Simulation summary

GGA-PBEsol predicts that SrAg2Te2 [P-3m1, #164] has an electron effective mass of 0.09 m0.